Task: estimate the ωB97M-V/SMD//B3LYP-D4 result for the aqueous cleavage of the Si-O bond of Si(OSi(OH)3)F2-OSi(OH)3 (a cluster model of SiO2) by F⁻ (extra explicit waters: 3, etchant: 1 M, mechanism: associative) (remark: this method missed its lab check).
Answer: G$_{rel}$ of the 3rd intermediate (adduct, T = 25 °C, zero at isolated reactants) 28.6 kJ mol⁻¹, Gibbs free energy change from the separated reactants to the fourth intermediate (an adduct) at 25 °C 20.8 kJ mol⁻¹, G$_{rel}$ of the 5th intermediate (adduct, T = 25 °C, referenced to separated reactants) 19.5 kJ mol⁻¹ and ΔG$_{PC}$ relative to isolated reactants (T = 25 °C) -10.6 kJ mol⁻¹

Q: What does PBE0-D3(BJ)/SMD//B3LYP-D4 give for the aqueous cleavage of the Si-N bond of Si(NH2)2F-N(SiH3)2 (a cluster model of silicon nitride) by H3PO4 (3 further explicit waters, etchant at 1 mol/L, associative path) (remark: this method missed its lab check)?
A: The G$_{rel}$ of the 3rd intermediate (adduct, T = 25 °C, zero at isolated reactants) is -58.5 kJ mol⁻¹, the Gibbs free energy change from the separated reactants to the fourth intermediate (an adduct) at 25 °C is -71.0 kJ mol⁻¹, the G(TS5) − G(separated reactants) at 25 °C for the step with 2 H transfers is -30.0 kJ mol⁻¹, the G$_{rel}$ of the 5th intermediate (adduct, T = 25 °C, referenced to separated reactants) is -59.0 kJ mol⁻¹, the Gibbs free energy of TS6 (Si-N bond cleavage) relative to the separated reactants at 25 °C is -44.6 kJ mol⁻¹ and the ΔG$_{PC}$ relative to isolated reactants (T = 25 °C) is -81.2 kJ mol⁻¹.

Q: What does LC-ωPBE-D3(BJ)/SMD//B3LYP-D4 give for the combined attack of HF(aq) and H$_3$O⁺(aq) that cleaves the Si–N bond in silicon nitride modeled as the cluster Si(NH$_2$)(OH)$_2$-NH$_2$ (3 additional explicit water molecules, 1 M preassociated etchant, associative pathway) (remark: this method missed its lab check)?
A: The G$_{rel}$ of the 3rd intermediate (adduct, T = 25 °C, zero at isolated reactants) is -101.5 kJ mol⁻¹, the relative Gibbs energy of TS4 (Si-O bond breaking, 25 °C, separated reactants set to zero) is -84.9 kJ mol⁻¹, the Gibbs free energy change from the separated reactants to the fourth intermediate (an adduct) at 25 °C is -112.1 kJ mol⁻¹, the Gibbs energy of the fifth transition state relative to the separated reactants (Si-N breaks and H transfer, 25 °C) is -59.0 kJ/mol and the ΔG$_{PC}$ relative to isolated reactants (T = 25 °C) is -151.2 kJ mol⁻¹.

Q: What does ωB97M-V/C-PCM//B3LYP-D4 give for the aqueous cleavage of the Ge-O bond of GeCl2(OH)-OGeH3 (a cluster model of GeO2) by F⁻ (3 further explicit waters, etchant at 1 mol/L, associative path) (remark: this method missed its lab check)?
A: The G$_{rel}$ of the 3rd intermediate (adduct, T = 25 °C, zero at isolated reactants) is -23.7 kJ mol⁻¹, the relative Gibbs energy of TS4 (Ge-O bond breaking, 25 °C, separated reactants set to zero) is 0.5 kJ mol⁻¹ and the ΔG$_{PC}$ relative to isolated reactants (T = 25 °C) is -17.4 kJ mol⁻¹.

Task: estimate the ωB97M-V/SMD//B3LYP-D4 result for the aqueous cleavage of the Si-N bond of Si(NH2)2F-NHSiH3 (a cluster model of silicon nitride) by F⁻ (6 further explicit waters, etchant at 1 mol/L, associative path) (remark: this method missed its lab check).
Answer: G$_{rel}$ of the 3rd intermediate (adduct, T = 25 °C, zero at isolated reactants) -27.6 kJ mol⁻¹, ΔG$_{TS4}$ relative to the sum of the isolated reactants (transfer of 2 H, T = 25 °C) 32.7 kJ mol⁻¹, Gibbs free energy change from the separated reactants to the fourth intermediate (an adduct) at 25 °C -2.7 kJ mol⁻¹, Gibbs energy of the fifth transition state relative to the separated reactants (Si-F forms and H transfer, 25 °C) 35.2 kJ/mol, G$_{rel}$ of the 5th intermediate (adduct, T = 25 °C, referenced to separated reactants) -5.9 kJ mol⁻¹ and free energy of the sixth intermediate, an adduct, with respect to the isolated reactants at 25 °C -0.8 kJ mol⁻¹

Task: estimate the PBE0-D3(BJ)/SMD//B3LYP-D4 result for HF$_2$⁻-mediated Si–Ge bond scission in the SiGe model cluster SiH(GeH$_3$)(OH)-GeH$_3$ in water (extra explicit waters: 3, etchant: 1 M, mechanism: associative) (remark: this method missed its lab check).
Answer: Gibbs free energy of intermediate 3 (bond cleaved, new group on the central atom) relative to the separated reactants at 25 °C 43.5 kJ mol⁻¹ and ΔG$_{PC}$ relative to isolated reactants (T = 25 °C) -62.8 kJ mol⁻¹

Q: What does ωB97M-V/C-PCM//B3LYP-D4 give for the aqueous cleavage of the Si-O bond of SiF3-OAs(OH)2 (a cluster model of arsenic-doped oxide) by F⁻ (3 further explicit waters, etchant at 1 mol/L, associative path) (remark: this method missed its lab check)?
A: The G$_{rel}$ of the 3rd intermediate (adduct, T = 25 °C, zero at isolated reactants) is -20.7 kJ mol⁻¹, the relative Gibbs energy of TS4 (Si-O bond breaking, 25 °C, separated reactants set to zero) is -21.9 kJ mol⁻¹ and the ΔG$_{PC}$ relative to isolated reactants (T = 25 °C) is -37.2 kJ mol⁻¹.

Q: What does r2SCAN-D4/SMD//B3LYP-D4 give for the SiON wet-etch step in which H$_3$PO$_4$ cleaves the Si-O bond of the model cluster Si(NH$_2$)$_2$(OH)-OSiH$_3$ in water (extra explicit waters: 3, etchant: 1 M, mechanism: associative) (remark: this method missed its lab check)?
A: The G$_{rel}$ of the 3rd intermediate (adduct, T = 25 °C, zero at isolated reactants) is -52.3 kJ mol⁻¹, the Gibbs free energy change from the separated reactants to the fourth intermediate (an adduct) at 25 °C is -12.3 kJ mol⁻¹, the G$_{rel}$ of the 5th TS (Si-O bond scission, T = 25 °C, referenced to separated reactants) is 9.6 kJ mol⁻¹ and the ΔG$_{PC}$ relative to isolated reactants (T = 25 °C) is -6.6 kJ mol⁻¹.

Q: What does ωB97M-V/SMD//B3LYP-D4 give for the breaking of the Si-N bond by H$_2$F$_3$⁻(aq) in SiN_x modeled as the cluster SiF$_3$-N(SiH$_3$)$_2$ (extra explicit waters: 3, etchant: 1 M, mechanism: associative) (remark: this method missed its lab check)?
A: The G$_{rel}$ of the 3rd intermediate (adduct, T = 25 °C, zero at isolated reactants) is -69.7 kJ mol⁻¹ and the ΔG$_{PC}$ relative to isolated reactants (T = 25 °C) is -76.4 kJ mol⁻¹.

Q: What does ωB97M-V/C-PCM//B3LYP-D4 give for H$_3$PO$_4$-mediated Si–N bond cleavage in the SiF$_3$-NHSiH$_3$ cluster model of SiN_x in water (extra explicit waters: 3, etchant: 1 M, mechanism: associative) (remark: this method missed its lab check)?
A: The G$_{rel}$ of the 3rd intermediate (adduct, T = 25 °C, zero at isolated reactants) is -32.8 kJ mol⁻¹, the Gibbs energy of the fourth transition state relative to the separated reactants (Si-N breaks and 3 H transfers, 25 °C) is 11.2 kJ/mol and the ΔG$_{PC}$ relative to isolated reactants (T = 25 °C) is -47.6 kJ mol⁻¹.

Q: What does ωB97M-V/C-PCM//B3LYP-D4 give for the aqueous cleavage of the Ge-O bond of Ge(OH)3-OSiH3 (a cluster model of SiGe's oxide) by H2SO4 (3 further explicit waters, etchant at 1 mol/L, its parts already together, associative path) (remark: this method missed its lab check)?
A: The G$_{rel}$ of the 3rd intermediate (adduct, T = 25 °C, zero at isolated reactants) is 27.3 kJ mol⁻¹, the relative Gibbs energy of TS4 (Ge-O bond breaking, 25 °C, separated reactants set to zero) is 35.5 kJ mol⁻¹ and the ΔG$_{PC}$ relative to isolated reactants (T = 25 °C) is 38.7 kJ mol⁻¹.

Task: estimate the ωB97M-V/C-PCM//B3LYP-D4 result for the aqueous cleavage of the Si-O bond of Si(NH2)3-OSiH3 (a cluster model of silicon oxynitride) by HF (3 further explicit waters, etchant at 1 mol/L, associative path) (remark: this method missed its lab check).
Answer: G$_{rel}$ of the 3rd intermediate (adduct, T = 25 °C, zero at isolated reactants) -56.6 kJ mol⁻¹, relative Gibbs energy of TS4 (Si-O bond breaking, 25 °C, separated reactants set to zero) 13.3 kJ mol⁻¹ and ΔG$_{PC}$ relative to isolated reactants (T = 25 °C) -52.1 kJ mol⁻¹

Q: What does PBE0-D3(BJ)/SMD//B3LYP-D4 give for HF-mediated Si–N bond cleavage in the Si(NH$_2$)F$_2$-NH$_2$ cluster model of SiN_x in water (extra explicit waters: 3, etchant: 1 M, mechanism: associative) (remark: this method missed its lab check)?
A: The G$_{rel}$ of the 3rd intermediate (adduct, T = 25 °C, zero at isolated reactants) is -53.9 kJ mol⁻¹, the ΔG (separated reactants → TS4, Si–F bond forms, T = 25 °C) is -20.3 kJ mol⁻¹, the Gibbs free energy change from the separated reactants to the fourth intermediate (an adduct) at 25 °C is -103.3 kJ mol⁻¹, the G$_{rel}$ of the 5th TS (Si-N bond scission, T = 25 °C, referenced to separated reactants) is -50.0 kJ mol⁻¹ and the ΔG$_{PC}$ relative to isolated reactants (T = 25 °C) is -73.3 kJ mol⁻¹.

Q: What does r2SCAN-D4/SMD//B3LYP-D4 give for the Ti–O bond-breaking reaction with two HF in aqueous etching of TiO$_2$, modeled by the Ti(OH)$_3$-OTi(OH)$_3$ cluster (via initial addition of the incoming ligand to the metal, 1 M etchant as a preformed complex, 3 added explicit waters) (remark: this method missed its lab check; includes the metal's uptake of water; the metal may hold too few waters; forms with a further bridge, which can be much lower, were left out)?
A: The IM3 free energy (ΔG) measured from the separate reactants at 25 °C with a new group other than water attached to the metal before bond cleavage is -69.2 kJ mol⁻¹, the ΔG(isolated reactants → H-transfer TS4) at 25 °C is -35.5 kJ mol⁻¹, the Gibbs energy of the fourth intermediate relative to the separated reactants (with the bond whole and a new group other than water on the metal, 25 °C) is -33.4 kJ/mol, the G$_{rel}$ of the 5th TS (Ti-O bond scission, T = 25 °C, referenced to separated reactants) is -29.2 kJ mol⁻¹ and the ΔG$_{PC}$ relative to isolated reactants (T = 25 °C) is -41.1 kJ mol⁻¹.

Q: What does PBE0-D3(BJ)/SMD//B3LYP-D4 give for Si-N bond breaking by H2O (aqueous, Si3N4 cluster model Si(NH$_2$)$_2$F-NHSiH$_3$) (microsolvated by 3 additional waters, in pure water, associative channel) (remark: this method missed its lab check)?
A: The G$_{rel}$ of the 3rd intermediate (adduct, T = 25 °C, zero at isolated reactants) is 21.2 kJ mol⁻¹, the Gibbs free energy change from the separated reactants to the fourth intermediate (an adduct) at 25 °C is 3.8 kJ mol⁻¹ and the ΔG$_{PC}$ relative to isolated reactants (T = 25 °C) is -57.6 kJ mol⁻¹.

Task: estimate the PBE0-D3(BJ)/SMD//B3LYP-D4 result for the Si(OSiH$_3$)$_2$(NH$_2$)-NHSiH$_3$ + HF$_2$⁻ reaction in water (Si–N cleavage, silicon oxynitride cluster model) (extra explicit waters: 3, etchant: 1 M, mechanism: associative) (remark: this method missed its lab check).
Answer: G$_{rel}$ of the 3rd intermediate (adduct, T = 25 °C, zero at isolated reactants) 11.5 kJ mol⁻¹, ΔG(isolated reactants → H-transfer TS4) at 25 °C 23.2 kJ mol⁻¹, Gibbs free energy change from the separated reactants to the fourth intermediate (an adduct) at 25 °C 27.1 kJ mol⁻¹, G$_{rel}$ of the 5th TS (Si-N bond scission, T = 25 °C, referenced to separated reactants) 31.8 kJ mol⁻¹ and ΔG$_{PC}$ relative to isolated reactants (T = 25 °C) -33.4 kJ mol⁻¹

Task: estimate the ωB97M-V/C-PCM//B3LYP-D4 result for acid attack by aqueous H$_3$O⁺ on the silicon nitride model cluster Si(NH$_2$)$_3$-NHSiH$_3$ with hydrolysis of its Si–N bond (extra explicit waters: 3, etchant: 1 M, mechanism: associative) (remark: this method missed its lab check).
Answer: G$_{rel}$ of the 3rd intermediate (adduct, T = 25 °C, zero at isolated reactants) -25.3 kJ mol⁻¹, ΔG$_{TS4}$ relative to the sum of the isolated reactants (transfer of 3 H, T = 25 °C) -13.6 kJ mol⁻¹, Gibbs free energy change from the separated reactants to the fourth intermediate (an adduct) at 25 °C -100.2 kJ mol⁻¹, G$_{rel}$ of the 5th intermediate (adduct, T = 25 °C, referenced to separated reactants) -48.1 kJ mol⁻¹, Gibbs energy of the sixth transition state relative to the separated reactants (H transfer, 25 °C) -45.8 kJ/mol and free energy of the sixth intermediate, an adduct, with respect to the isolated reactants at 25 °C -62.7 kJ mol⁻¹

Q: What does ωB97M-V/SMD//B3LYP-D4 give for the cleavage of the Si-N bond in Si(NHSiH$_3$)$_2$(OH)-NHSiH$_3$ (Si3N4 cluster model) by aqueous HF in the presence of H$_3$PO$_4$ (3 additional explicit water molecules, 1 M preassociated etchant, associative pathway) (remark: this method missed its lab check)?
A: The G$_{rel}$ of the 3rd intermediate (adduct, T = 25 °C, zero at isolated reactants) is -34.3 kJ mol⁻¹, the Gibbs free energy change from the separated reactants to the fourth intermediate (an adduct) at 25 °C is -20.8 kJ mol⁻¹, the relative Gibbs energy of TS4 (Si-O bond breaking, 25 °C, separated reactants set to zero) is 24.2 kJ mol⁻¹, the G$_{rel}$ of the 5th intermediate (adduct, T = 25 °C, referenced to separated reactants) is -8.8 kJ mol⁻¹, the free energy of the sixth intermediate, an adduct, with respect to the isolated reactants at 25 °C is -12.1 kJ mol⁻¹ and the G$_{rel}$ of the 5th TS (Si-N bond scission, T = 25 °C, referenced to separated reactants) is 3.7 kJ mol⁻¹.

Q: What does ωB97M-V/C-PCM//B3LYP-D4 give for the cleavage of the Si-N bond in SiF$_3$-NHSiH$_3$ (Si3N4 cluster model) by aqueous HF in the presence of H$_3$PO$_4$ (3 additional explicit water molecules, 1 M preassociated etchant, associative pathway) (remark: this method missed its lab check)?
A: The G$_{rel}$ of the 3rd intermediate (adduct, T = 25 °C, zero at isolated reactants) is -42.7 kJ mol⁻¹ and the ΔG$_{PC}$ relative to isolated reactants (T = 25 °C) is -37.7 kJ mol⁻¹.

Task: estimate the PBE0-D3(BJ)/SMD//B3LYP-D4 result for the aqueous cleavage of the Si-N bond of Si(OSiH3)2(NH2)-NHSiH3 (a cluster model of silicon oxynitride) by HF (3 further explicit waters, etchant at 1 mol/L, associative path) (remark: this method missed its lab check).
Answer: G$_{rel}$ of the 3rd intermediate (adduct, T = 25 °C, zero at isolated reactants) -33.5 kJ mol⁻¹, relative Gibbs energy of TS4 (Si-N bond breaking, 25 °C, separated reactants set to zero) -16.3 kJ mol⁻¹ and ΔG$_{PC}$ relative to isolated reactants (T = 25 °C) -60.3 kJ mol⁻¹

Q: What does DLPNO-CCSD(T)/CBS//B3LYP-D4 plus ωB97M-V/SMD solvation give for Si–O bond cleavage in Si(OH)F$_2$-OSiH$_3$ (a cluster model of SiO$_2$) by NH$_3$ in aqueous solution (extra explicit waters: 3, etchant: 1 M, mechanism: associative) (remark: this method missed its lab check)?
A: The G$_{rel}$ of the 3rd intermediate (adduct, T = 25 °C, zero at isolated reactants) is 58.7 kJ mol⁻¹, the relative Gibbs energy of TS4 (Si-O bond breaking, 25 °C, separated reactants set to zero) is 57.2 kJ mol⁻¹ and the ΔG$_{PC}$ relative to isolated reactants (T = 25 °C) is 25.9 kJ mol⁻¹.

Q: What does ωB97M-V/C-PCM//B3LYP-D4 give for Si-O scission by HF with HOAc (aqueous, SiO$_2$ modeled as the cluster SiF$_3$-OSi(OH)$_3$) (3 additional explicit water molecules, 1 M preassociated etchant, associative pathway) (remark: this method missed its lab check)?
A: The G$_{rel}$ of the 3rd intermediate (adduct, T = 25 °C, zero at isolated reactants) is 11.2 kJ mol⁻¹, the relative Gibbs energy of TS4 (Si-O bond breaking, 25 °C, separated reactants set to zero) is 28.8 kJ mol⁻¹ and the ΔG$_{PC}$ relative to isolated reactants (T = 25 °C) is 27.2 kJ mol⁻¹.

Task: estimate the ωB97M-V/SMD//B3LYP-D4 result for the aqueous cleavage of the Si-O bond of SiF3-OH by OH⁻ (extra explicit waters: 3, etchant: 1 M, mechanism: associative) (remark: this method missed its lab check).
Answer: G$_{rel}$ of the 3rd intermediate (adduct, T = 25 °C, zero at isolated reactants) -43.5 kJ mol⁻¹, relative Gibbs energy of TS4 (Si-O bond breaking, 25 °C, separated reactants set to zero) -42.2 kJ mol⁻¹ and ΔG$_{PC}$ relative to isolated reactants (T = 25 °C) -77.3 kJ mol⁻¹

Task: estimate the LC-ωPBE-D3(BJ)/SMD//B3LYP-D4 result for H$_2$PO$_4$⁻-mediated Ti–O bond scission in the TiO$_2$ model cluster Ti(OH)$_3$-OTi(OH)$_3$ in water (3 additional explicit water molecules, 1 M etchant, pathway in which the metal first binds the incoming group) (remark: this method missed its lab check; includes the metal's uptake of water; the metal may hold too few waters; forms with a further bridge, which can be much lower, were left out).
Answer: IM3 free energy (ΔG) measured from the separate reactants at 25 °C with a new group other than water attached to the metal before bond cleavage -19.9 kJ mol⁻¹, relative Gibbs energy of TS4 (Ti-O bond breaking, 25 °C, separated reactants set to zero) 4.3 kJ mol⁻¹, Gibbs energy of the fourth intermediate relative to the separated reactants (with the bond whole and a new group other than water on the metal, 25 °C) 2.0 kJ/mol, G$_{rel}$ of the 5th TS (Ti-O bond scission, T = 25 °C, referenced to separated reactants) 5.3 kJ mol⁻¹ and ΔG$_{PC}$ relative to isolated reactants (T = 25 °C) -3.6 kJ mol⁻¹

Q: What does PBE0-D3(BJ)/SMD//B3LYP-D4 give for the breaking of the Si-N bond by H$_2$PO$_4$⁻(aq) in SiN_x modeled as the cluster SiF$_3$-N(SiH$_3$)$_2$ (extra explicit waters: 3, etchant: 1 M, mechanism: associative) (remark: this method missed its lab check)?
A: The G$_{rel}$ of the 3rd intermediate (adduct, T = 25 °C, zero at isolated reactants) is 4.9 kJ mol⁻¹, the ΔG(isolated reactants → H-transfer TS4) at 25 °C is 10.8 kJ mol⁻¹, the Gibbs free energy change from the separated reactants to the fourth intermediate (an adduct) at 25 °C is -11.0 kJ mol⁻¹, the G$_{rel}$ of the 5th intermediate (adduct, T = 25 °C, referenced to separated reactants) is -16.0 kJ mol⁻¹, the Gibbs free energy of TS6 (Si-N bond cleavage) relative to the separated reactants at 25 °C is -9.6 kJ mol⁻¹ and the ΔG$_{PC}$ relative to isolated reactants (T = 25 °C) is -34.1 kJ mol⁻¹.

Q: What does ωB97M-V/C-PCM//B3LYP-D4 give for the acid hydrolysis of the Si-O bond in the silicon oxynitride cluster model Si(NH$_2$)$_3$-OSiH$_3$ by aqueous H$_3$O⁺ (extra explicit waters: 3, etchant: 1 M, mechanism: associative) (remark: this method missed its lab check)?
A: The G$_{rel}$ of the 3rd intermediate (adduct, T = 25 °C, zero at isolated reactants) is -115.4 kJ mol⁻¹, the ΔG$_{TS4}$ relative to the sum of the isolated reactants (transfer of 2 H, T = 25 °C) is -15.4 kJ mol⁻¹, the Gibbs free energy change from the separated reactants to the fourth intermediate (an adduct) at 25 °C is -13.0 kJ mol⁻¹, the G$_{rel}$ of the 5th TS (Si-O bond scission, T = 25 °C, referenced to separated reactants) is -9.1 kJ mol⁻¹ and the ΔG$_{PC}$ relative to isolated reactants (T = 25 °C) is -70.7 kJ mol⁻¹.

Q: What does PBE0-D3(BJ)/SMD//B3LYP-D4 give for the Zr-O bond-breaking step in the wet etch of Zr(OH)$_3$-OSi(OH)$_3$ (cluster model of Zr silicate) by aqueous H$_2$O$_2$ (O-O bond retained) (3 additional explicit water molecules, 1 M etchant, pathway in which the metal first binds the incoming group) (remark: this method missed its lab check; includes the metal's uptake of water; the metal may hold too few waters; forms with a further bridge, which can be much lower, were left out)?
A: The IM3 free energy (ΔG) measured from the separate reactants at 25 °C with a new group other than water attached to the metal before bond cleavage is -10.3 kJ mol⁻¹, the relative Gibbs energy of TS4 (Zr-O bond breaking, 25 °C, separated reactants set to zero) is -0.6 kJ mol⁻¹ and the ΔG$_{PC}$ relative to isolated reactants (T = 25 °C) is -12.0 kJ mol⁻¹.

Q: What does PBE0-D3(BJ)/SMD//B3LYP-D4 give for the aqueous cleavage of the Si-N bond of Si(NH2)F2-NHSiH3 (a cluster model of silicon nitride) by HF (3 further explicit waters, etchant at 1 mol/L, associative path) (remark: this method missed its lab check)?
A: The G$_{rel}$ of the 3rd intermediate (adduct, T = 25 °C, zero at isolated reactants) is -71.8 kJ mol⁻¹, the relative Gibbs energy of TS4 (Si-N bond breaking, 25 °C, separated reactants set to zero) is -42.4 kJ mol⁻¹ and the ΔG$_{PC}$ relative to isolated reactants (T = 25 °C) is -70.1 kJ mol⁻¹.

Task: estimate the DLPNO-CCSD(T)/CBS//B3LYP-D4 plus ωB97M-V/SMD solvation result for the aqueous cleavage of the Si-N bond of Si(OH)3-NHCH3 (a cluster model of SiCN) by F⁻ (3 further explicit waters, etchant at 1 mol/L, associative path) (remark: this method missed its lab check).
Answer: G$_{rel}$ of the 3rd intermediate (adduct, T = 25 °C, zero at isolated reactants) 1.4 kJ mol⁻¹, relative Gibbs energy of TS4 (Si-N bond breaking, 25 °C, separated reactants set to zero) 11.8 kJ mol⁻¹ and ΔG$_{PC}$ relative to isolated reactants (T = 25 °C) -1.4 kJ mol⁻¹

Task: estimate the ωB97M-V/C-PCM//B3LYP-D4 result for F⁻-mediated splitting of Si(OSiH$_3$)$_2$F-OSiH$_3$ (SiO$_2$ model cluster) at its Si–O bond under aqueous conditions (extra explicit waters: 3, etchant: 1 M, mechanism: associative) (remark: this method missed its lab check).
Answer: G$_{rel}$ of the 3rd intermediate (adduct, T = 25 °C, zero at isolated reactants) 48.8 kJ mol⁻¹, relative Gibbs energy of TS4 (Si-O bond breaking, 25 °C, separated reactants set to zero) 50.9 kJ mol⁻¹ and ΔG$_{PC}$ relative to isolated reactants (T = 25 °C) 16.9 kJ mol⁻¹

Q: What does r2SCAN-D4/SMD//B3LYP-D4 give for Si nitride Si-N scission by HF (Si(NH₂)₃-NHSi(OH)₃ cluster, aqueous phase) (3 extra explicit H2O, [etchant] = 1 M, associative pathway) (remark: this method missed its lab check)?
A: The G$_{rel}$ of the 3rd intermediate (adduct, T = 25 °C, zero at isolated reactants) is -24.4 kJ mol⁻¹, the relative Gibbs energy of TS4 (Si-N bond breaking, 25 °C, separated reactants set to zero) is -19.2 kJ mol⁻¹ and the ΔG$_{PC}$ relative to isolated reactants (T = 25 °C) is -105.7 kJ mol⁻¹.

Task: estimate the LC-ωPBE-D3(BJ)/SMD//B3LYP-D4 result for the Si–N scission reaction between F⁻ and a water-solvated silicon nitride cluster (Si(NH$_2$)F$_2$-NHSiH$_3$) (extra explicit waters: 3, etchant: 1 M, mechanism: associative) (remark: this method missed its lab check).
Answer: G$_{rel}$ of the 3rd intermediate (adduct, T = 25 °C, zero at isolated reactants) -11.7 kJ mol⁻¹, ΔG (separated reactants → TS4, Si–F bond forms, T = 25 °C) 21.8 kJ mol⁻¹, Gibbs free energy change from the separated reactants to the fourth intermediate (an adduct) at 25 °C -12.1 kJ mol⁻¹, G$_{rel}$ of the 5th intermediate (adduct, T = 25 °C, referenced to separated reactants) 9.6 kJ mol⁻¹, Gibbs energy of the sixth transition state relative to the separated reactants (H transfer, 25 °C) 16.8 kJ/mol and free energy of the sixth intermediate, an adduct, with respect to the isolated reactants at 25 °C 17.0 kJ mol⁻¹